compound  space group  system  functional  remark  result
amorphous Ga-Zn oxide (Ga:Zn = 5:1)  -  O atom (bonded to 1 Ga and 2 Zn; 3.56 Å from the defect) at interstitial H (charge +1; as a hydroxyl; nearest metals Ga at 2.3 Å, Zn at 2.3 Å, Ga at 2.6 Å, Ga at 2.7 Å and Ga at 2.8 Å)  r2SCAN  such values missed their lab check; a learned potential made the glass; includes a lasting rearrangement of the glass  oxygen-17 quadrupolar coupling C_Q 4.74 MHz; EFG asymmetry parameter η 0.15
gaseous SeI3  -  name: selenium triiodide  binary-encounter-Bethe (BEB) theory on G0W0 levels//ωB97X-D3(BJ)  this method missed its lab check  σ_max (total electron-impact ionization) 21.8 Å²
near-interface Si dangling bond with three Si back-bonds at HfSiO4/Si(001)  -  0.5 Å into the Si from interface 2, the lower (001) face of Si against HfSiO4, total charge 0, reaction: Si• + H2O → Si-OH + H  LC-ωPBE  one path at one site in one model; the released atom ends up bonded, not free; an end point may not be fully relaxed; more than one step, with one saddle converged; not checked against measurements  reverse barrier 1.23 eV
non-crystalline In–Ga–Zn oxide with [In]:[Ga]:[Zn] = 2:1:1  -  O atom (bonded to 3 In; 3.77 Å from the defect) at an O vacancy (charge +2; the missing O was bonded to 3 In and 1 Ga; nearest metals In at 2.2 Å, In at 2.3 Å, Ga at 2.4 Å, In at 2.5 Å and In at 3.3 Å)  LAK on r²SCAN geometries  such values missed their lab check; a learned potential made the glass; the sign means little, as η is near 1  oxygen-17 quadrupolar coupling C_Q 3.18 MHz
the gas-phase dissociative electron attachment e⁻ + PH(NEt2)2 → PH(NEt2) + NEt2⁻  -  -  B2GP-PLYP-D3(BJ)//ωB97X-D3(BJ)  not checked against measurements  reaction threshold energy from thermochemistry at 0 K 2.09 eV
substitutional Ti on the Al sublattice at the NiAl(110)/bcc Ta(110) coincidence interface  -  A = 0.70 nm² per solute, coincidence lattice of 2:3 surface meshes, azimuthal rotation 0°, Ta strained by 0.1% and 0.1%  r2SCAN  this method missed its lab check; an idealized interface, with no sites tried inside the Ta; the conductor would break within itself first  Rice-Wang embrittlement energy per solute atom, signed negative for embrittlers and positive for cohesion enhancers, solute ending up on the NiAl fracture surface -0.09 eV; change in ideal work of separation per unit area on solute segregation, solute remaining on the NiAl surface -0.02 J/m²
amorphous Ta2O5 surface with OH at an areal density of 4.7 nm⁻²  -  N atom (in C8H20N2OTa; bonded to C and Ta) of the adsorbed product of the step O-Ta(NtBu)(NEt2)2* + H2O → O-Ta(NtBu)(NEt2)(OH)* + HNEt2 (earlier: Ta(NtBu)(NEt2)3 binds at O-H and loses NEt2 as HNEt2), θ = 0.79 nm⁻²  PBEsol ΔSCF on r²SCAN+rVV10 geometries  not checked against measurements; one small patch, and a learned potential made the glass; the surface is metastable, as it has a lower form; the product may have lower forms  core-level N 1s binding-energy shift (relative to N bonded to C and Ta in gaseous Ta(NtBu)(NEt2)3) 0.00 eV
P-3m1 HfS2 doped with 6.2×10^20 cm^-3 Cl on S sites (2.08% substitution)  -  periodically doped bulk layered solid, neutral dopants, cell held at the pristine r2SCAN+rVV10 size and shape, no spin-orbit interaction  HSE06 on r²SCAN+rVV10 geometries  this method missed its lab check  m*_opt ∥ c (undoped host, rigid bands, same n) 3.99 mₑ; rigid-band optical mass m*_opt perpendicular to c of the undoped crystal at matched electron density 0.468 mₑ
single Y adatom on a WS2 monolayer  -  -  transition-state theory on r²SCAN+rVV10  this method missed its lab check on barriers; the prefactor is assumed, and may be tenfold off  k_hop per path along the easiest direction (T = 25 °C) 11000 s⁻¹; k_hop per path along the easiest direction (T = 100 °C) 780000 s⁻¹; k_hop per path along the easiest direction (T = 250 °C) 1.1e+08 s⁻¹; k_hop per path along the easiest direction (T = 400 °C) 1.9e+09 s⁻¹
Ru2Al3  I4/mmm  Mg migration by the vacancy mechanism, on Al's site, paired with a vacancy of Al, rich limits set by the pure elements or spontaneous vacancies, ignoring other compounds  r2SCAN  this method missed its lab check; an upper bound; diffusion in real samples may be far faster  activation energy of diffusion with equilibrium vacancies, Ru-rich 3.00 eV; activation energy of diffusion with equilibrium vacancies, Al-rich 4.28 eV
hydroxylated monoclinic HfO2(-111) surface bearing 2.3 terminal OH and 2.3 bridging OH per nm²  -  reaction OH* + H2O2 → OOH* + H2O (surface group's replacement), cell area 1.31 nm²  r²SCAN+rVV10  the reference surface relaxed to a lower form; the surface rearranged as it relaxed  pre-reaction HOMO level of the slab relative to E_vac -6.82 eV; lowest unoccupied eigenvalue of the slab prior to the step (E_vac = 0) -2.01 eV; E_HOMO − E_vac of the slab after the reaction step with any gaseous product removed -6.53 eV; lowest unoccupied eigenvalue of the final-state slab (E_vac = 0, any gas-phase product removed) -1.96 eV
reaction Ni(Me-amd)2* → Ni(Me-amd)* + Me-amd* on Ni/Si-terminated NiSi(111) precovered with 2.6 H per nm²  -  1.54 nm² cell, Me-amd: N,N'-dimethylacetamidinate  harmonic transition-state theory on r²SCAN+rVV10//rev-vdW-DF2  the same calculation in rev-vdW-DF2 missed its lab check on clean surfaces' barriers; the saddle has no imaginary mode on a rigid slab; may be too fast, as any rise to the separated fragments isn't counted  log10 k_f(200 °C) in s⁻¹ 8.8; log10 k_f(300 °C) in s⁻¹ 9.5; log10 k_f(400 °C) in s⁻¹ 10.0; log10 of the reactive sticking probability at 300 °C, assuming no blocking by the layer 0.0
gas-phase abstraction Ti(CH3CH(CH3)O)4 + CH3 → Ti(CH3CH(CH3)O)3(CH3C(CH3)O) + CH4  -  -  ωB97X-D3(BJ)  -  activation entropy ΔS‡ at 298 K and 1 bar for the doublet pathway from isolated reactants -131.2 J/(mol K); change in zero-point energy on going from the free reactants to the doublet transition state -3.7 kJ/mol
Si0.5Ge0.5(100)-(2×1) with one H on each dimer atom, then O added at 19.6 per nm²  -  recoil ejection of OH from the surface, OH launched as a whole along the outward normal, its O having 1 bond to surface Si and lying 1.43 Å below the outermost atom, 1.22 nm² surface cell, T = 0 K  RPBE on r²SCAN geometries  not checked against measurements  unrelaxed binding energy of OH (cost of removal as a neutral unit, all atoms fixed) 5.47 eV
RuTi  Pm-3m  Ir dopant on a Ru site  optB86b-vdW on r²SCAN geometries  not checked against measurements  dissolution energy of Ir with elemental bulk Ir and Ru as reference states -0.41 eV
non-crystalline In–Ga–Zn oxide with [In]:[Ga]:[Zn] = 3:2:1  -  O atom (bonded to 1 In and 2 Ga; 2.65 Å from the defect) at an O vacancy holding one H (charge -1; as H on metal; the missing O was bonded to 2 In and 2 Ga; nearest metals Ga at 1.7 Å, Ga at 1.9 Å, In at 2.9 Å, In at 3.4 Å and In at 3.4 Å)  r2SCAN  such values missed their lab check; a learned potential made the glass; it may ionize in a larger cell; metals trap two of the electrons, and in HSE06 such forms are almost never as stable as charge +1; includes a lasting rearrangement of the glass  oxygen-17 quadrupolar coupling C_Q 4.73 MHz; EFG asymmetry parameter η 0.74
β-Si3N4(0001) with surface group densities of 6.0 nm⁻² for NH2 and 6.0 nm⁻² for NH  -  etch step (*N)Si(OH)3 + H2O(g) → *NH + Si(OH)4(g) (H2O breaking the last Si-N back bond, with a neighbouring group of the surface as the proton's relay; once the site has reacted with 2 H2O), cell area 1.50 nm²  r²SCAN+rVV10  not checked against measurements  ΔE_ads prior to reaction (< 0 when bound) -0.66 eV; ΣE(isolated products) − ΣE(isolated reactants) -0.07 eV; reaction energy from separated reactants to adsorbed products -1.21 eV; desorption energy of the gas-phase product 1.14 eV
non-crystalline In–Ga–Zn oxide with [In]:[Ga]:[Zn] = 3:1:1  -  O atom (bonded to 1 In, 1 Ga and 2 Zn; 3.53 Å from the defect) at interstitial H (charge -1; as H on metal; nearest metals Zn at 1.7 Å, In at 1.8 Å, Zn at 2.8 Å, Ga at 3.1 Å and In at 3.2 Å)  HSE06 on r²SCAN geometries  such values missed their lab check; a learned potential made the glass; usually not the lowest form at this charge; the sign means little, as η is near 1  oxygen-17 quadrupolar coupling C_Q 2.12 MHz
4H-carborundum  -  Ti dopant on a Si site paired with a Si antisite on the C site, 4H polytype, charge +3, spin 1/2, on the quasi-cubic site of C and the quasi-cubic site of Si, about Cs symmetry, nucleus: Si with 3 C at 1.87 to 1.91 Å, 2.65 Å from the atom with the most spin, mean of 2 alike  PBEsol on HSE06 geometries  the ground state is unsure; the isotropic part lacks core polarization  ²⁹Si isotropic hyperfine coupling constant -50.3 MHz; anisotropic part b of the silicon-29 hyperfine interaction (where A∥ = a + 2b) -12.9 MHz
MgZnO2  Pmc21  Ba dopant on a Zn site, alloy with ordered site occupancies  r²SCAN with HSE06 band edges + a polaron self-interaction correction  the host's gap may be too narrow  (+/0) CTL above the VBM 0.63 eV; (+/0) CTL below the CBM 3.23 eV
amorphous In-Ga oxide (In:Ga = 1:2)  -  O atom (bonded to 3 Ga; 3.08 Å from the defect) at an O vacancy (charge +2; the missing O was bonded to 1 In and 2 Ga; nearest metals In at 2.4 Å, Ga at 2.5 Å, Ga at 2.6 Å, Ga at 2.8 Å and Ga at 3.2 Å)  LAK on r²SCAN geometries  such values missed their lab check; a learned potential made the glass; includes a lasting rearrangement of the glass  oxygen-17 quadrupolar coupling C_Q 5.42 MHz
the gas-phase protolysis GaH2F + H2 → GaH3 + HF  -  -  transition-state theory with Eckart tunneling on ωB97M-V//ωB97X-D3(BJ)  this method missed its lab check on rates  log₁₀ reaction probability per collision (100 °C, high-pressure limit) -17.3; log₁₀ reaction probability per collision (200 °C, high-pressure limit) -14.4; log₁₀ reaction probability per collision (300 °C, high-pressure limit) -12.5; log₁₀ reaction probability per collision (400 °C, high-pressure limit) -11.1
gas-phase dissociation GaMe3(py) → GaMe2(py) + CH3  -  py: pyridine  ωB97M-V//ωB97X-D3(BJ)  not checked against measurements  bond dissociation energy D_0 3.09 eV
hydroxylated monoclinic ZrO2(001) surface bearing 7.5 bridging OH/nm², after 5.6 OH/nm² were substituted by F  -  1.07 nm² supercell  r²SCAN+rVV10  from a provisional projection  pre-modification mean ICOHP of the back bonds to O that survive, at surface Zr that becomes bonded to 1 added F -4.35 eV; final-state average ICOHP of the unbroken back bonds to O of surface Zr atoms having 1 added F neighbours -4.37 eV